Simulation summary

crystal, space group, system, method, remark, result
wurtzite GaN with Mg on 12.5% of the cation sites and Ti on 12.5% of the cation sites, -, "stress-free, one quasi-random Ga36Mg6Ti6N48 cell, single domain", r2SCAN+rVV10, not checked against measurements, elastic constant C11 316 GPa; elastic constant C12 135 GPa; elastic constant C13 108 GPa; elastic constant C33 310 GPa; elastic constant C44 84 GPa
gas-phase ion-pair dissociation e⁻ + SiHFCl2 → SiHCl2⁺ + F⁻ + e⁻, -, -, PBE0-D3(BJ)//ωB97X-D3(BJ), not checked against measurements, minimum energy thermochemically required for the reaction at 0 K 11.04 eV
hydroxylated monoclinic ZrO2(-111) surface (4.5 bridging OH/nm²), -, "Cl atom (bonded to Si, and to Zr of the surface) of intact adsorbed SiMe3Cl, coverage 0.75 per nm²", HSE06 ΔSCF on r2SCAN+rVV10 geometries, "not checked against measurements; at best metastable, as a reacted form is lower", core-level shift (CLS) of Cl 2p3/2 with respect to Cl bound to Si in the free chlorotrimethylsilane molecule -0.52 eV
F occupying the oxygen site in amorphous 1:3:2 In-Ga-Zn oxide, -, "at an O site originally bonded to Ga at 1.84 Å, Ga at 1.85 Å, Zn at 1.99 Å, Fermi level at the conduction band minimum, against ½F2 and ½O2", DD-PBE0, a learned potential made the glass; not checked against measurements; one site in one model, ΔEf (charge +1) 0.54 eV
β-Si3N4(0001) with 6.0 NH2 and 6.0 NH per nm², -, "band of the bend of CH bonded to two C and Hf (mixed with the C-C stretch of CH bonded to two C and Hf; the 2nd highest in wavenumber of 5 such; 2 modes per cell) at the reacting site after the step N-H* + HfCp(NMe2)3 → N-Hf(C5H5)(NMe2)2* + HNMe2, 1.5 nm² cell", r2SCAN+rVV10, not checked against measurements; the product may have lower forms, IR band intensity per simulation cell (electric field along the surface normal) 0.1 km/mol
zinc-blende SiGe, F-43m, "interstitial H next to interstitial O, an ordered alloy, charge -1, Cs symmetry", RPBE at r2SCAN's lattice, -, "d(H–Si) at the defect (64-atom host supercell, 1 k-point) 1.623 angstrom; d(O–Si) at the defect (64-atom host supercell, 1 k-point) 1.656 angstrom"
reduced-density amorphous InGaZnO4 (ρ = 4.75 g cm⁻³), -, "O atom (neighbours Ga at 2.03 Å (which has 5 O), In at 2.09 Å (5 O), In at 2.16 Å (4 O), Zn at 2.21 Å (4 O)), defect-free, quenched sample 1, 1 eV broadening, energy scale calibrated to ZnO's measured peak", r2SCAN with a full core hole, such values missed their lab check; a learned potential made the glass, O K-edge onset energy (σ = 0.25 Mb) 531.84 eV; intensity-weighted mean energy of the O K-edge absorption (528–548 eV) 538.34 eV; O K-edge XAS peak position (1st of 4 peaks) 533.6 eV; O K-edge photoabsorption peak location (no. 2 of 4) 536.3 eV; oxygen K-edge NEXAFS peak position (3rd peak out of 4) 538.0 eV; 4th peak energy in O K-XANES (of 4 peaks) 545.8 eV
"Pca2₁ HfO2 with 3.12% Ca on cation sites, compensated by vacancies on 1.56% of O sites", -, "(111) film at +2% biaxial strain, one quasi-random Hf31CaO63 cell", PBEsol, not checked against measurements, "average clamped static dielectric constant 24.7; static relative permittivity εr along the film normal at constant strain 23.2; mean electronic dielectric constant 5.06; εa at fixed strain (static, long axis) 21.3; static dielectric constant along b at fixed strain 26.8; static dielectric tensor component ε33 at fixed strain, with 3 along the polar axis c 25.9"
"a 5-atom Cu cluster on bare TiN(111), ending in Ti", -, "lowest form found, unreacted with the surface", PBEsol, "the same calculation in r2SCAN+rVV10 missed its lab check; a larger cell may hold a lower, longer shape; the slab's magnetism may be an artefact", "ΔE per atom relative to bulk metal -0.03 eV; Eb/n relative to isolated gas-phase atoms (positive = bound) 4.11 eV; E_frag (3 + 2 atoms, fragments adsorbed) 0.47 eV"
polar orthorhombic (Pca21) Hf0.5Zr0.5O2 with Zn on 3.12% of the cation sites and compensating vacancies on 1.56% of the O sites, -, "(001) film at 0% biaxial strain, one quasi-random Zr16Hf15ZnO63 cell, single domain, axis 1 the long one and 3 along the polarization as counted from fluorite", LDA, not checked against measurements, e33 piezoelectric coefficient -1.51 C/m²; e31 piezoelectric coefficient -1.16 C/m²; e32 piezoelectric coefficient -1.57 C/m²; e15 piezoelectric coefficient -0.14 C/m²; e24 piezoelectric coefficient 0.71 C/m²
aqueous-phase deprotonation reaction [Pd(NH3)2(H2O)2]²⁺ → [Pd(NH3)2(OH)(H2O)]⁺ + H⁺, -, -, PBE0-D3(BJ)/SMD//B3LYP-D4 with 12 explicit outer waters, the same calculation in ωB97M-V/SMD missed its lab check; the method's mean absolute error on like measurements is 2.2 log units, pK_a at 25 °C 2.5
alpha-alumina, "R-3c, no. 167", "Na_Al, in its lowest form at each charge", r2SCAN, the supercell may bias an open shell's anisotropy; not checked against measurements, "biaxial strain coefficient of the formation energy, (001) plane, tensile strain positive, charge state q = 0 -207 meV/%; strain sensitivity of the defect formation energy under [100] uniaxial tensile stress, signed minimum over orientations (q = 0) -87 meV/%; maximum ∂E_form/∂ε over orientations, uniaxial tension along [100] with lateral relaxation, charge state 0 -54 meV/%"
CH3Cl(ads) on β-Mo2N(001) (Mo/N-term.), -, -, rev-vdW-DF2, -, "d(Cl_ads–Mo_surf), shortest 2.55 angstrom; d_C–H of the adsorbed species 1.09 angstrom; d_C–Cl of the adsorbed species 1.83 angstrom"
Ir(111) with a quarter monolayer of O adsorbed at fcc hollows in a (2×2) pattern, -, "N atom (bonded to 2 H, and to 2 Ir of the surface) of intact adsorbed NH2, coverage 0.98 per nm²", RPBE ΔSCF on r2SCAN+rVV10 geometries, -, nitrogen 1s electron binding energy below the Fermi level after calibration against a single experimental peak 398.50 eV
MoP, P-6m2, "free-standing 0.84 nm thick (10-10) film, 6 atomic layers, unlike faces with the top one P-terminated, with 9.7 F atoms/nm² adsorbed in an ordered layer on the top face, 300 K, current along [1-210]", r2SCAN, not checked against measurements, ballistic conductance per width G/W at -0.2 eV relative to the Fermi level 6.39 G₀/nm; ballistic conductance per width G/W at -0.1 eV relative to the Fermi level 6.60 G₀/nm; ballistic conductance per width G/W at +0.1 eV relative to the Fermi level 7.65 G₀/nm; ballistic conductance per width G/W at +0.2 eV relative to the Fermi level 6.78 G₀/nm
the reaction HCOO* → CO2* + H* on Rh(211), -, -, RPBE//rev-vdW-DF2, -, activation energy from the adsorbed reactant 1.46 eV
gas-phase reaction MoF5(NCO) → MoF5 + NCO, -, -, a collision-limit estimate on r2SCAN-D4//PBE0-D3(BJ), not checked against measurements, log10 of an upper bound on the high-pressure rate constant in s⁻¹ at 200 °C -10.8; log10 of an upper bound on the high-pressure rate constant in s⁻¹ at 300 °C -5.5; log10 of an upper bound on the high-pressure rate constant in s⁻¹ at 400 °C -1.8
the reactant complex of the gas-phase reaction Ru(tmm)(CO)2 + Si(CH3)(OSiH3)3 → Ru(Si(OSiH3)3)(CH3)(tmm)(CO)2, -, singlet; second reactant: a molecular model of a methyl; surface modeled: a low-k organosilicate; tmm: trimethylenemethane, ωB97X-D3(BJ), -, "S − ΣS(free reactants) at 298 K, 1 bar -204.5 J/(mol K); Ru···Si separation in the additional bonding contact between the reactants 2.43 angstrom; Mayer bond order of the extra ruthenium–silicon bond connecting the two reactant fragments 0.62; Ru···H separation in the additional bonding contact between the reactants 1.64 angstrom; Mayer bond order of the extra ruthenium–hydrogen bond connecting the two reactant fragments 0.49; C···Si separation in the additional bonding contact between the reactants 2.85 angstrom"
reaction 4 [Al(N(CH3)2)3]2(g) + Ta(CH3)3Cl2(g) → Al3Ta(s) + 3 Al(N(CH3)2)2(CH3)(g) + 2 Al(N(CH3)2)2Cl(g) + 7 HN(CH3)2(g) + 7 CH3NCH2(g), -, -, ωB97M-V with measured sublimation enthalpies and rev-vdW-DF2's formation energy of the solid, this method missed its lab check, ΔH(298 K) of reaction 17.53 eV
aqueous equilibrium [AsO2(OH)2]⁻ + C2H2O4 ⇌ [As(C2O4)(OH)4]⁻, -, "ligand, in any protonation state: oxalate", PBE0-D3(BJ)/SMD//B3LYP-D4 with no outer waters, "not checked against measurements, and ωB97M-V/SMD's mean absolute error on binding constants is 8.1 log units", decadic logarithm of Keq at 25 °C 4.7
amorphous In2O3, -, "O atom (bonded to 3 In at 2.23 to 2.25 Å), defect-free, quenched sample 4", r2SCAN with semicore states, such values missed their lab check; a learned potential made the glass, ¹⁷O QCC (C_Q) 2.96 MHz
pristine Ru(0001), -, "CF3C2H4SH adsorbed, 1.01 nm² cell, gas at 10 Pa", transition-state theory on r2SCAN+rVV10, -, "log10 θ_mol,eq (fractional, non-reactive) at 250 °C 0.0"
gas-phase dissociation Ru(dmbd)(CO) → Ru(dmbd) + CO, -, "dmbd: 2,3-dimethylbutadiene", PBE0-D3(BJ)//ωB97X-D3(BJ), not checked against measurements, bond dissociation energy at 0 K 2.43 eV
the gas-phase reaction Rh(C2H4)2(acac) → Rh(C2H4)(acac) + C2H4, -, acac: acetylacetonate, ωB97M(2)//PBE0-D3(BJ), not checked against measurements, ΔrH(298 K) 188.2 kJ mol⁻¹